r²SCAN run on MgSnP2O8 (space group C2/m, No. 12), ε_biax = -1% in the (010) plane finished: maximum distance from Mg to its first-shell neighbors = 2.182 Å, strain along the (010) plane normal = 0.445 %
r²SCAN run on ordered MgTe0.25Se0.25S2.5 (space group P-1, No. 2), at a pressure of 3 GPa finished: maximum distance from Mg to its first-shell neighbors = 3.075 Å, relative volume change = -5.522 %
HSE06 run on ordered Mg0.5Zn0.5Na2SiSe4 (space group Amm2, No. 38) finished: maximum distance from Mg to its first-shell neighbors = 2.597 Å
HSE06 run on magnesium orthotitanate (Mg2TiO4) (space group Imma, No. 74) finished: maximum distance from Mg to its first-shell neighbors = 2.139 Å
r²SCAN run on high-pressure clinoenstatite (magnesium metasilicate) (space group C2/c, No. 15), ε_biax = +1% in the (100) plane finished: maximum distance from Mg to its first-shell neighbors = 2.382 Å, strain along the (100) plane normal = -0.340 %
HSE06 run on PbMg2Se2Te (space group Immm, No. 71), +0.75% uniaxial deformation along [001] finished: maximum distance from Mg to its first-shell neighbors = 3.055 Å, mean strain normal to the load axis = -0.185 %
HSE06 run on Mg2AsP7 (space group P1), -3% uniaxial strain along [001] finished: maximum distance from Mg to its first-shell neighbors = 2.936 Å, mean strain normal to the load axis = 0.791 %
HSE06 run on Sr2MgO2I2 (space group C2/m), +2% biaxial strain in the (001) plane finished: maximum distance from Mg to its first-shell neighbors = 1.919 Å, strain along the (001) plane normal = -2.208 %
r²SCAN run on Co6Mg3Al2Si (space group Immm) finished: maximum distance from Mg to its first-shell neighbors = 2.869 Å
r²SCAN run on MgNiGaO4 (space group Imma, No. 74), ε_biax = +0.5% in the (100) plane finished: maximum distance from Mg to its first-shell neighbors = 2.040 Å, strain along the (100) plane normal = -0.384 %
PBEsol run on ordered Mg0.25Cd0.25Zn0.5O (space group Pm, No. 6), ε_biax = +1% in the (010) plane finished: maximum distance from Mg to its first-shell neighbors = 2.008 Å, strain along the (010) plane normal = -1.125 %
r²SCAN run on Mg4MnCd3S4Te4 (space group Cm, No. 8), +3% uniaxial deformation along [010] finished: maximum distance from Mg to its first-shell neighbors = 2.790 Å, mean strain normal to the load axis = -1.089 %
HSE06 run on ordered Mg0.2Cd0.4Hg0.4Te (space group Imm2, No. 44) finished: maximum distance from Mg to its first-shell neighbors = 2.800 Å
HSE06 run on Mg2PN3 (space group Cmc21, No. 36), +1.5% uniaxial deformation along [001] finished: maximum distance from Mg to its first-shell neighbors = 2.129 Å, mean strain normal to the load axis = -0.390 %
HSE06 run on SrCaMgPAs (space group Cmc21, No. 36), ε_biax = +2.4% in the (100) plane finished: maximum distance from Mg to its first-shell neighbors = 2.797 Å, strain along the (100) plane normal = -1.232 %
HSE06 run on Mg4Sn3S7 (space group Imm2, No. 44) finished: maximum distance from Mg to its first-shell neighbors = 2.777 Å
HSE06 run on Mg2C3 (space group Pnnm), -2% biaxial strain in the (001) plane finished: maximum distance from Mg to its first-shell neighbors = 2.397 Å, strain along the (001) plane normal = 1.807 %
HSE06+D3 run on MgSn2O3 (space group C2/m, No. 12), ε_biax = -3% in the (001) plane finished: maximum distance from Mg to its first-shell neighbors = 1.998 Å, strain along the (001) plane normal = 0.375 %
HSE06 run on Ba2Mg2Sb3 (space group C2/m, No. 12), +1% uniaxial deformation along [001] finished: maximum distance from Mg to its first-shell neighbors = 3.035 Å, mean strain normal to the load axis = -0.215 %
r²SCAN run on ordered MgGe0.5Si0.5O3 (space group Cc, No. 9), -1.2% uniaxial deformation along [001] finished: maximum distance from Mg to its first-shell neighbors = 2.373 Å, mean strain normal to the load axis = 0.252 %
PBEsol run on MgLa2Co2 (space group Cmmm, No. 65), -1.2% uniaxial deformation along [001] finished: maximum distance from Mg to its first-shell neighbors = 3.075 Å, mean strain normal to the load axis = 0.382 %
PBEsol run on ordered MgZnSi0.5Ge0.5O4 (space group Cm, No. 8), at a pressure of 12 GPa finished: maximum distance from Mg to its first-shell neighbors = 2.146 Å, relative volume change = -12.63 %
r²SCAN+D3(BJ) run on ordered Mg0.5Cd0.5Sn2O3 (space group Pm, No. 6), ε_biax = +2% in the (001) plane finished: maximum distance from Mg to its first-shell neighbors = 2.058 Å, strain along the (001) plane normal = -2.045 %
r²SCAN run on Mg3HfTi2Ag6 (space group Cmmm, No. 65), +1% uniaxial deformation along [100] finished: maximum distance from Mg to its first-shell neighbors = 3.104 Å, mean strain normal to the load axis = -0.356 %